r2SCAN gives V replacing Ru at the coherent twin interface with (10-11) twin plane in Ru (#194) a V Bader charge, tighter site in the fault plane of 1.15 e, a V nearest-neighbor distance, tighter site in the fault plane of 2.468 angstrom, a Q_Bader(V), far from the fault of 1.17 e, a V nearest-neighbour distance far from the fault plane of 2.631 angstrom and a relaxation volume at a bulk-like site far from the fault plane of -0.3 Å^3.
HSE06 on r2SCAN+rVV10 geometries gives a parallel bilayer of CdI2-type ZnCl2 on H-MoTe2 in AbA CaB stacking (sites lettered from the bottom, anions in capitals, strained to a common lattice) (remark: not checked against measurements) a VB edge position at K relative to E_vac on the upper side of -5.069 eV, a projected weight of the highest-energy valence band state on layer 1 from the bottom of 100 %, a projected weight of the highest-energy valence band state on layer 2 from the bottom of 0.00 %, a CB edge position (K point) vs. top vacuum level of -3.541 eV, a share of the CBM partial charge density in layer 1 from the bottom of 100 % and a share of the CBM partial charge density in layer 2 from the bottom of 0.00 %.
PBEsol predicts that interstitial Co in monoclinic HfO2 (P21/c) (in the lowest form on its migration path) (remark: a rival form or path lies close; not checked against measurements) has a V_rel (q = 0) of 5.5 Å^3.
PBEsol on r2SCAN+rVV10 geometries gives anatase TiO2 ((001) film strained 50% of the way to the lattice of CaRuO3, space group I41/amd, the ideal anatase cell's axes a ≤ b) (remark: this method missed its lab check) an optical relative permittivity parallel to a of 6.89, an optical dielectric constant along the b axis of 6.89 and a high-frequency dielectric constant along c of 6.33.
HSE06 gives Ce on Si's site in β-Si3N4 (P63/m) (remark: not checked against measurements) a ZPL energy for hole capture by the -1 charge state of 3.05 eV, an E_rel (h⁺ capture at q = -1) of 0.73 eV, a mean phonon energy ħω for hole capture at q = -1 of 101 meV, a lower-bound estimate of the Huang–Rhys parameter S for hole trapping in charge state -1 of 7.2, a classical hole capture barrier (q = -1) of 1.84 eV and an emission maximum assuming radiative hole capture by a center of charge -1 of 2.32 eV.
optB86b-vdW gives an antiparallel HfSe2 homobilayer switching from AbC AcB to AbC BaC stacking by interlayer sliding (-4% equibiaxial strain, bottom-up stacking notation, uppercase anions) (remark: not checked against measurements; rough, as the gap is nearly or fully closed; sensitive to the choice of valence shells) a shear domain wall energy (Frenkel-Kontorova model) of 0.634 eV/nm, a tensile domain wall energy γDW from the Frenkel-Kontorova model of 1.050 eV/nm and a Frenkel–Kontorova width of a tensile-type domain wall of 7.37 nm.
rev-vdW-DF2 gives a single H adatom on uncoated AlN(10-10) (remark: not checked against measurements) an energy change on adsorbing an isolated atom on the surface (negative if bound) of -2.560 eV.
RPBE//rev-vdW-DF2 predicts that SiF3CH3(ads) → SiF2CH3(ads) + F(ads) on the W(110) surface (remark: DFT didn't follow the whole path; the reactant is unbound in this method, so this means little) has a forward barrier Ea,fwd, referenced to the adsorbed reactant of 0.64 eV.
LAK on r2SCAN geometries gives an O atom (bonded to 2 In and 1 Ga; to 1 In, 1 Ga and 1 Zn without the defect; 3.36 Å from the defect) at interstitial H (charge +1; as a hydroxyl; nearest metals Zn at 2.5 Å, In at 2.6 Å, Ga at 2.6 Å, In at 3.3 Å and Ga at 3.4 Å) in In-Ga-Zn oxide (amorphous, 4:2:3 metal atomic ratio) (remark: such values missed their lab check; a learned potential made the glass; includes a lasting rearrangement of the glass) a ¹⁷O quadrupolar coupling constant C_Q of 5.28 MHz.
ωB97M-V//ωB97X-D3(BJ) gives WF2Cl3⁺ → WFCl3⁺ + F (gas phase) (remark: not checked against measurements) a ΔE of dissociation at 0 K of 4.02 eV.
LDA on PBEsol geometries predicts that Al randomly substituted for Li in LiAl (#227) (c = 6.2/100 per lattice site, or 12% relative to Li sites only) (remark: a cell changed shape, which a film might not allow) has a DOS at EF of 0.27 states/(eV atom).
TASK on r2SCAN geometries predicts that heavily Ge-doped 4H-SiC (P6_3mc) with 2.78% substitution on the C sublattice (1.3×10²¹ cm⁻³) (ordered array of neutral impurities on quasi-cubic (k) sites, 4 nearest-neighbor Si, pure host's r2SCAN lattice, local symmetry 3m, spin-orbit coupling neglected) (remark: not checked against measurements; another form is close in energy, and other methods may prefer it; the valence band edge is ill-defined) has a calculated mean energy of the Ge p level in the gap (above the valence band edge) of 0.22 eV, a calculated bottom of the Ge p level in the gap (above the valence band edge) of -0.45 eV, a calculated top of the Ge p level in the gap (above the valence band edge) of 0.73 eV, a filling fraction of the gap level with Ge p character of 100 % and a share on Ge of the Ge p level in the gap of 27 %.